Calculated properties

alumina, O recoil, corundum structure, PKA coordinated by 4 Al, 190-atom supercell at 0 K, recoil direction [-0.77 -0.23 1 0.05], 53° from the direction to a bonded neighbor, impact parameter 0.6 Å with the O atom 2.5 Å ahead, single trajectory, PKA energy 24.8 eV by r2SCAN molecular dynamics => final N_vac(Al) 0.00, final N_vac(O) 1, number of displaced atoms remaining (interstitial, off-site or antisite) 2, number of replacement atoms (excluding antisites) 1, final PKA displacement 2.4 Å